Computed values

crystal, symmetry, system, method, energy measured from that of the R3 ordering with an unlike-pair fraction of 54% [meV/atom]
ScInGa2O6, R3, R3 order with 100% unlike pairs, DFT (PBEsol), -12.93
ordered In0.5GaAl0.5O3, #146, "R3 site ordering, fraction of unlike pairs = 100%", MACE-MPA-0+D3(BJ) (machine-learned potential), 4.384
Sc2InAlO6, R3, R3 order with 100% unlike pairs, MACE-MPA-0+D3(BJ) (machine-learned potential), 10.63
ordered ScIn0.5Ga0.5O3, #146, "R3 site ordering, fraction of unlike pairs = 100%", MACE-MPA-0 (machine-learned potential), 6.252